Simulation summary

Within r2SCAN+U and HSE06, MgV3O6 [P1] (remark: signs depend on the cell's orientation) is found to have a d31 of 1.6 pC/N, a d32 of 10.4 pC/N, a d33 of 1.5 pC/N, a d34 of -9.7 pC/N, a d35 of -13.2 pC/N and a d36 of 13.0 pC/N.
Li2VO(SO4)2 [I4cm, no. 108] was studied in r2SCAN+U and HSE06 (remark: signs depend on the cell's orientation), where its d15 equals 17.2 pC/N, its d31 equals -0.6 pC/N and its d33 equals 2.2 pC/N.
Within r2SCAN meta-GGA, intermetallic Hf2ZrNi4Bi4 [I-42m, no. 121] (remark: signs depend on the cell's orientation) is found to have a d14 of -2.3 pC/N and a d36 of -1.6 pC/N.
MgSiAsP [Cc, no. 9] was studied in r2SCAN meta-GGA (remark: signs depend on the cell's orientation), where its d11 equals 0.1 pC/N, its d12 equals -0.5 pC/N, its d13 equals 0.3 pC/N, its d15 equals -2.3 pC/N, its d24 equals 2.4 pC/N and its d26 equals 0.8 pC/N.
Within r2SCAN+rVV10 and HSE06, NbSeI [R3m, no. 160] (remark: signs depend on the cell's orientation) is found to have a d15 of -1.8 pC/N, a d22 of -0.1 pC/N, a d31 of 0.2 pC/N and a d33 of -1.1 pC/N.
Within r2SCAN meta-GGA, the zinc beryllium sulfide ZnBeS2 [Cm, no. 8] (remark: signs depend on the cell's orientation) is found to have a d11 of 0.1 pC/N, a d12 of 0.1 pC/N, a d13 of 0.0 pC/N, a d15 of 0.0 pC/N, a d24 of 0.6 pC/N and a d26 of 0.8 pC/N.
Within r2SCAN+rVV10 and r2SCAN, ZnGa2Te3Se [P1, no. 1] (remark: signs depend on the cell's orientation) is found to have a d21 of -0.7 pC/N, a d22 of 1.2 pC/N, a d23 of -0.3 pC/N, a d24 of 0.2 pC/N, a d25 of -1.2 pC/N and a d26 of -0.4 pC/N.
Zr2ON2 [P1, no. 1] was studied in r2SCAN meta-GGA (remark: signs depend on the cell's orientation), where its d11 equals -0.4 pC/N, its d12 equals 0.2 pC/N, its d13 equals 0.1 pC/N, its d14 equals -0.2 pC/N, its d15 equals -0.3 pC/N and its d16 equals 0.7 pC/N.
Li8N2Se [I4_1md, no. 109] was studied in r2SCAN meta-GGA (remark: signs depend on the cell's orientation), where its d15 equals 17.1 pC/N, its d31 equals 2.5 pC/N and its d33 equals -2.5 pC/N.
the magnesium scandium molybdenum oxide MgSc2MoO6 [P1, no. 1] was studied in r2SCAN+U and HSE06 (remark: signs depend on the cell's orientation), where its d31 equals -0.8 pC/N, its d32 equals 1.0 pC/N, its d33 equals -2.5 pC/N, its d34 equals 1.6 pC/N, its d35 equals 2.3 pC/N and its d36 equals -0.8 pC/N.
ordered ZnGe0.5Si0.5N2 [I-42m, no. 121] was studied in r2SCAN meta-GGA (remark: signs depend on the cell's orientation), where its d14 equals -2.3 pC/N and its d36 equals -1.7 pC/N.
the strontium calcium zinc nitride SrCaZnN2 [I4mm, no. 107] was studied in r2SCAN meta-GGA (remark: signs depend on the cell's orientation), where its d15 equals 3.2 pC/N, its d31 equals 3.2 pC/N and its d33 equals -4.3 pC/N.
Li3NbO4 [I-43m] was studied in r2SCAN meta-GGA (remark: signs depend on the cell's orientation), where its d14 equals -0.5 pC/N.
the lutetium yttrium oxide Lu3Y5O12 [P1, no. 1] was studied in r2SCAN meta-GGA (remark: signs depend on the cell's orientation), where its d11 equals 0.1 pC/N, its d12 equals -0.1 pC/N, its d13 equals 0.0 pC/N, its d14 equals 0.0 pC/N, its d15 equals 0.0 pC/N and its d16 equals 0.0 pC/N.
Within PBEsol+U, CrSnRuO6 [P42nm] (remark: signs depend on the cell's orientation) is found to have a d15 of 2.2 pC/N, a d31 of 0.9 pC/N and a d33 of -0.5 pC/N.
melilite-type Ba2CuGe2O7 was studied in r2SCAN and HSE06 (remark: signs depend on the cell's orientation), where its d14 equals 9.0 pC/N and its d36 equals -1.2 pC/N.